Within r2SCAN+rVV10, Fm-3m MgO(100) on R-3m RbLuSe2(0001) is found to have a work of separation of 0.173 J/m², a shortest distance across of 3.59 Å and an interface dipole of 0.211 eV. Within r2SCAN+rVV10 with HSE06 band edges, P63/mmc Ti(10-10) on Fm-3m NaBr(100) (remark: this method failed a lab check: a barrier's change between two metals on one substrate) is found to have an electron barrier of 0.952 eV and a hole barrier of 4.39 eV. Rb₂Te(111) (Fm-3m) with a TiN(100) (Fm-3m) overlayer was studied in r2SCAN+rVV10 with HSE06 band edges (remark: this method failed a lab check: a barrier's change between two metals on one substrate), where its electron barrier equals 0.391 eV and its hole barrier equals 2.13 eV. V₄CN (P-3m1) (partner: Cu(111)) was studied in r2SCAN+rVV10, where its work of adhesion to Cu(111) by r2SCAN+rVV10 equals 4.23 J/m² and its wetting ratio with Cu(111) by r2SCAN+rVV10 equals 1.14. the Ta₅N₆(0001) (P6₃/mcm)/CaSb₂O₆(11-20) (P-31m) interface, fit 3 was studied in r2SCAN+rVV10 (remark: this method failed a lab check: work of separation), where its work of separation equals 3.75 J/m². the junction between In₀.₅Al₀.₃₁₂₅Ga₀.₁₈₇₅As and AlSb₀.₅As₀.₅, strained to InP (001) was studied in HSE06 + spin-orbit coupling, where its electron barrier from the first layer into the second equals 0.598 eV, its hole barrier from the first layer into the second equals -0.146 eV, its calculated first layer's gap equals 1.11 eV and its calculated second layer's gap equals 1.57 eV. Within a dielectric-dependent hybrid + spin-orbit coupling, the junction between β-Ga₂O₃ and β-AlGaO₃, strained to β-Ga₂O₃ (010) (remark: this method failed a lab check: barrier for holes) is found to have a hole barrier from the first layer into the second of 0.0169 eV. Within r2SCAN meta-GGA, stage-1 LiC₆ is found to have a volume of 8 Å³/atom. Within r2SCAN+rVV10, the Au(100) (Fm-3m)/BaTiO₃(100) (Amm2) interface (remark: this method failed a lab check: work of separation) is found to have a work of separation of 0.992 J/m². Within r2SCAN meta-GGA, TiTaC₂ (R-3m) is found to have a formation energy of -0.9 eV/atom. the Ti₂O(01-11) (P-3m1)/Li₃P(10-10) (P6₃/mmc) interface was studied in r2SCAN+rVV10 (remark: this method failed a lab check: work of separation), where its work of separation equals 0.965 J/m². 1L-MoS₂ contacted by Cu(111) was studied in r2SCAN+rVV10 with HSE06 band edges (remark: this method failed a lab check: a barrier's change between two contacts, against spectra), where its electron barrier equals 0.493 eV and its hole barrier equals 1.58 eV. Within r2SCAN meta-GGA, a-SiO₂/(Cs,Sc)O_x/a-HfO₂ (Cs:Sc = 75:25 in the interlayer) (remark: a learned potential made the glass) is found to have an added thickness of 3.47 Å and an energy per cation from its crystalline oxide of -1.26 eV. BaO(100) (Fm-3m) with a NdCd(100) (Pm-3m) overlayer was studied in r2SCAN+rVV10 with HSE06 band edges (remark: this method failed a lab check: a barrier's change between two metals on one substrate; 4f levels left out), where its electron barrier equals 0.0398 eV and its hole barrier equals 3.19 eV. the SiS₂(110) (Ibam)/AlAs(110) (F-43m) interface was studied in r2SCAN+rVV10, where its work of separation equals 0.234 J/m², its shortest distance across equals 2.67 Å and its interface dipole equals -0.789 eV. InGaN₂ (Pna2₁) was studied in r2SCAN+rVV10, where its magnetic moment equals 0.0 μB/atom. the InAlP₂(001)–TiAl interface was studied in r2SCAN meta-GGA, where its interface energy equals -0.132 J/m². the Na(100) (Im-3m)/GaSb(100) (F-43m) interface, fit 2 was studied in r2SCAN+rVV10, where its shortest distance across equals 2.82 Å and its interface dipole equals -1.86 eV. Within r2SCAN meta-GGA, Hf4Os3Zn (P4/mmm) is found to have an energy above competing phases of 2 meV/atom and a states at Fermi level of 0.16 per eV per atom. the LaAlO₃(01-12) (R-3c)/Bi₂TeO₆(010) (Cmce) interface was studied in r2SCAN+rVV10, where its shortest distance across equals 2.13 Å. Within r2SCAN+rVV10 with HSE06 band edges, the PbF₂(111) (Fm-3m)/ZrSe₃(001) (P2₁/m) heterojunction is found to have a valence offset (film less substrate) of -1.34 eV and a conduction offset (film less substrate) of 3.14 eV. Within r2SCAN+rVV10 with HSE06 band edges, the GaAs(110) (F-43m)/SrZrO₃(001) (Pnma) heterojunction is found to have a valence offset (film less substrate) of 3.69 eV and a conduction offset (film less substrate) of -0.311 eV. Within r2SCAN meta-GGA, BaEuFe₂O₅ (P4/mmm) is found to have a formation energy of -2.4 eV/atom. P4/mmm MnIr(112) on Pm-3m SrTiO3(110) was studied in r2SCAN+rVV10 (remark: this method failed a lab check: work of separation), where its work of separation equals 1.72 J/m².